Simulation summary

We ran rev-vdW-DF2 on the band of the antisymmetric C-H stretch of CH3 bonded to Si (6 modes per cell) at the reacting site after the step Si-H* + SiMe3Cl → Si-SiMe3* + HCl on hydrogen-terminated silicon (100)-(2×1) with one hydrogen atom at each end of every dimer (slab model with a cell area of 1.2 nm²) (remark: the product may have lower forms) and found that its ω_harm (intensity-weighted mean) is 3008 cm⁻¹.
We ran rev-vdW-DF2 on the band of the O-H stretch of hydrogen-bonded OH bonded to Si (the higher in wavenumber of 2 such; one mode per cell) at the reacting site after the step O-H* + Hf(OMe)4 → O-Hf(OMe)3* + MeOH on α-cristobalite SiO2(101) surface with 4.9 single silanol groups per nm² (slab model with a cell area of 1.6 nm²) (remark: such values missed their lab check in r2SCAN+rVV10; the product may have lower forms) and found that its harm. freq. is 3245 cm⁻¹.